First-principles data

r2SCAN+rVV10 run on C18H26Cl2N2 (space group P-1, triclinic) finished: number of electrons in occupied 2p states per C atom = 2.9, normalized first moment of the occupied C 2p projected density of states about the VBM = -4.59 eV, number of electrons in occupied 1s states per H atom = 0.7, normalized first moment of the occupied H 1s projected density of states about the VBM = -5.22 eV, number of electrons in occupied 2p states per N atom = 3.4, normalized first moment of the occupied N 2p projected density of states about the VBM = -6.56 eV
r2SCAN meta-GGA run on intermetallic Yb2Pt (space group Pnma, orthorhombic) finished: atomic volume = 24.4 Å³/atom